Calculated properties

Sr2PoS (P4/mmm); PET-MAD-S 1.6 (machine-learned potential); bulk modulus B 40 GPa
ordered RuGe0.125Si0.875 (P4/mmm); PBEsol; bulk modulus B 270 GPa
NaHgSe (C2/m); PET-OMat-S (machine-learned potential); bulk modulus B 10 GPa
C4N2H12Br (P21/c); PBEsol; bulk modulus B 10 GPa